Formula  Space group  Case  Theory  Formation energy [eV per atom]  experimental value
Y₃CuAs₂O₂  No. 62  -  r2SCAN+rVV10  -2.24  -
Sr2AuGaS4  P42/mmc  no spin  DFT-r2SCAN  -1.49  -
Sr₄Ru₂WO₁₂  No. 148  -  DFT-r2SCAN  -2.38  -
Co₄Si₃  No. 4  -  DFT-r2SCAN  -0.34  -
Ag₂HfIrO₅  No. 36  -  DFT-r2SCAN  -1.56  -
WCoBe  Cmcm  -  DFT-r2SCAN  -0.13  -
Ti₇MnC₈  No. 225  -  DFT-r2SCAN  -0.82  -
Mg₂Nb₃W₅  No. 63  -  DFT-r2SCAN  -0.01  -
Ca3ScAlSb4  C2  -  DFT-r2SCAN  -0.96  -
La₃Hf₂N₅  No. 139  -  DFT-r2SCAN  -1.66  -
TiMo₄Ga₂  No. 25  -  DFT-r2SCAN  -0.27  -
CaTi₅Ag  No. 11  -  DFT-r2SCAN  0.02  -
BiRuTaO₇  No. 2  -  r2SCAN+rVV10  -1.78  -
LuGaHfO₅  No. 62  -  DFT-r2SCAN  -3.24  -
CoGaAl  Cc  -  DFT-r2SCAN  -0.20  -
Ni₁₀O₉(OH)₂  No. 164  -  r2SCAN+U+rVV10  -1.21  -
BiFe3O6  Pc  -  r2SCAN+U+rVV10  -1.59  -
LiSrP  Pnma  -  DFT-r2SCAN  -1.15  -
AgAu5Se3  C2/m  -  r2SCAN+rVV10  -0.05  -
MnAl₄  No. 63  -  DFT-r2SCAN  -0.15  MnAl4 (phase not stated): formation enthalpy -20.6 kcal/mol (298 K)
Mn₂Sn₂O₅  No. 2  -  r2SCAN+U+rVV10  -1.85  -
CrCoSi  No. 62  -  DFT-r2SCAN  -0.38  -
Rb₂(NH₂)Cl  No. 59  -  r2SCAN+rVV10  -1.03  -
NaPb3PmO5  P-1  -  DFT-r2SCAN  -1.90  -
Ga₂Sn₂O₃  No. 10  -  r2SCAN+rVV10  -1.36  -
Ga₂TiO₄Se  No. 14  -  r2SCAN+U+rVV10  -2.24  -
YZn₄Ge₂  No. 166  -  DFT-r2SCAN  -0.17  -
Co₂GeTe₅  No. 10  -  r2SCAN+rVV10  -0.14  -
NiTeO4  P-421m  -  r2SCAN+U  -1.20  -
nickel beryllide  No. 198  -  DFT-r2SCAN  -0.29  -
B2 MgAu  Pm-3m  -  DFT-r2SCAN  -0.61  -
Ta₂W₂O₉  No. 12  -  r2SCAN+U  -2.53  -